DFT results

A defect pair of a substitutional Cl impurity at the O site and a substitutional Ca impurity at the Al site (Cl$_{\mathrm{O}}$–Ca$_{\mathrm{Al}}$) in corundum (Al$_{2}$O$_{3}$) (charge +1, spin 1/2, about C1 symmetry, nucleus: Al with 6 O at 1.80 to 2.04 Å, 2.01 Å from the atom with the most spin) was studied in DD-PBE0 on HSE06 geometries (remark: the isotropic part lacks core polarization), where its ²⁷Al Fermi contact coupling A$_{iso}$ equals -14.5 MHz and its b(²⁷Al) = (A$_{∥}$ − A$_{iso}$)/2 equals 0.57 MHz.
HCOOH* → HCOO* + H* on Ru(0001) precovered with 5.9 CO/nm² (cell cross-section 1.02 nm^2) was studied in r2SCAN+rVV10//rev-vdW-DF2 (remark: the same calculation in rev-vdW-DF2 missed its lab check on clean surfaces' barriers; any barrier to entering the layer is left out), where its apparent activation energy relative to the gas-phase reactant equals -0.75 eV.
the 8-formula-unit perovskite BaTiO$_{3}$ cell containing 1 Ga and 1 Ta in place of Ti atoms (most stable configuration found, fully relaxed, monoclinic Cm, pseudocubic a ≤ b ≤ c) was studied in DFT (PBEsol) (remark: not checked against measurements), where its a-axis lattice constant equals 3.988 Å, its cell parameter along the b axis equals 3.988 Å, its cell parameter along the c axis equals 4.016 Å, its V/f.u. equals 63.87 Å³, its average cation–anion–cation bond angle between linked octahedra equals 174.7 ° and its maximum lattice angle deviation from 90° equals 0.1 °.
Within B3LYP-D4/C-PCM, the second transition state in the aqueous oxidation of the Si-H bond of Si(GeH3)3-H (a cluster model of SiGe) by ClO⁻ (3 further explicit waters, etchant at 1 mol/L, multistep oxidation; at this point: H-O forms, Si-H breaks and O-Cl breaks) is found to have a silicon–hydrogen separation along the bond to the leaving group of 1.557 Å and a modulus of the imaginary frequency ω$_{i}$ of 423 cm-1.
Within LAK ΔSCF on r2SCAN geometries, a Ga atom (with a share of the trapped electrons; neighbours O at 1.92, 1.94 and 2.05 Å; nearest metal In at 2.87 Å; 2.45 Å from the defect) at interstitial H (charge -1; as a hydroxyl; nearest metals Ga at 2.4 Å, Ga at 2.5 Å, In at 2.6 Å, In at 2.7 Å and Zn at 3.2 Å) in amorphous In-Ga-Zn-O (In:Ga:Zn = 3:1:2) (remark: not checked against measurements; a learned potential made the glass; it may ionize in a larger cell; metals trap two of the electrons, and in HSE06 such forms are almost never as stable as charge +1; without the cell's charged background, about 0.2 eV higher per unit of positive charge) is found to have a Ga 2p core-level binding energy shift relative to the Ga average in the defect-free film of -0.62 eV.
Si$_{3}$Ge (P-4m2) doped to a level of 3.8×10²⁰/cm³ by replacing 1.04% of its Si with P (ordered alloy, neutral dopants repeated periodically, site with 4 Si neighbors, r2SCAN lattice constants of the undoped host, site symmetry -42m, SOC neglected) was studied in r2SCAN meta-GGA (remark: the same calculation in HSE06 missed its lab check; another form is close in energy, and other methods may prefer it), where its rigid-band optical mass m*$_{opt}$ along c of the undoped crystal at matched electron density equals 0.362 m₀ and its optical effective mass perpendicular to the c axis (undoped host, rigid bands, same electron concentration) equals 0.479 m₀.
A defect pair of a substitutional B impurity at the Si site and a substitutional B impurity at the C site (B$_{\mathrm{Si}}$–B$_{\mathrm{C}}$) in zinc-blende SiC (3C polytype, charge -1, spin 1/2, about C3v symmetry, nucleus: Si with 3 C at 1.89 to 1.92 Å and 1 B at 1.93 Å, 1.93 Å from the atom with the most spin, mean of 3 alike) was studied in r2SCAN on HSE06 geometries (remark: the isotropic part lacks core polarization), where its ²⁹Si isotropic hyperfine coupling constant equals 11.0 MHz and its A$_{dip}$(²⁹Si) (A∥ = A$_{iso}$ + 2A_dip) equals -1.41 MHz.
Within HSE06 hybrid DFT, F on O's site next to Hf on Si's site in α-quartz SiO2 in P3221 (net spin 0 μB at charge +1 and 1 μB at charge 0, in a metastable form at charge 0) (remark: it has rearranged away from the named sites; one charge is never the lowest (negative U)) is found to have a transition level ε(+1/0) measured from the VBM of 6.30 eV and a transition level ε(+1/0) measured down from the CBM of 1.53 eV.
Within r2SCAN meta-GGA, F-decorated O vacancy near the interface of amorphous SiO$_{2}$ on amorphous InGaZnO$_{4}$ (d$_{int}$ = 0.1 Å (in a-SiO$_{2}$, from interface #2)) (remark: one site in one model; not checked against measurements) is found to have an E$_{bind}$ (> 0 if bound) relative to interstitial F 3.8 Å into amorphous SiO$_{2}$, E$_{F}$ at CBM (a-InGaZnO$_{4}$) of 3.09 eV.
Within r2SCAN+rVV10, a single F atom on freestanding graphene with one O-substituted nanopore (six-carbon ring removed, all 6 rim C atoms replaced) (remark: barely checked against measurements) is found to have an energy released on binding the free atom at its most stable site of 2.41 eV, an adsorption energy referenced to ½ F$_{2}$, at the deepest site of -1.57 eV and an energy of the deepest site relative to adsorption on the pristine sheet of -0.89 eV.
Within PBE0-D3(BJ)/SMD//B3LYP-D4, the aqueous-phase hydrolysis of the Si-O linkage by water in the Si(OH)F$_{2}$-OSiH$_{3}$ cluster representing SiO$_{2}$ (1 extra explicit H2O, pure water with no added etchant, stepwise via adduct) (remark: this method missed its lab check) is found to have a G$_{rel}$ of the product complex (25 °C, reference: infinitely separated reactants) of 14.8 kJ/mol.
A Ga atom (bonded to 5 O; to 4 O without the defect; 3.15 Å from the defect) at an O vacancy holding one H (charge +1; as H on metal; the missing O was bonded to 3 Ga; nearest metals Ga at 1.7 Å, Ga at 2.7 Å, Ga at 2.8 Å, Ga at 3.1 Å and Ga at 3.4 Å) in amorphous Ga-Zn oxide (Ga:Zn = 5:1) was studied in r2SCAN meta-GGA (remark: not checked against measurements; a learned potential made the glass; without the cell's charged background, about 0.2 eV higher per unit of positive charge; with the core hole its sign may differ), where its initial-state Ga 1s core-level shift (CLS) from the mean Ga binding energy in the defect-free film equals -0.14 eV and its change in the atom's initial-state Ga 1s binding energy on introducing the defect equals 0.05 eV.